Simulation summary

Formula & Space group & Functional & Result \\
\hline
C12H10O16Tb2 & #2 & r2SCAN+rVV10 shifted to the HSE06 gap & long-wavelength refractive index 1.73; high-frequency dielectric constant 2.99; refractive index at a wavelength of 589 nm 1.76; static electronic birefringence 0.195; Δn at 589 nm 0.221; Vd 30 \\
Tb2RuGe2 & #12 & DFT-r2SCAN & R at λ = 450 nm 45 %; R at λ = 550 nm 43 %; R at λ = 633 nm 46 %; R at λ = 650 nm 45 % \\
Ta4SiSb2 & #140 & DFT-r2SCAN & shortest Si–Si distance 2.44 angstrom; nearest-neighbour Ta–Si distance 2.61 angstrom; nearest-neighbour Ta–Sb distance 2.85 angstrom \\
AgNiSnS4 & #74 & DFT-HSE06 & computed E_gap 0.00 eV \\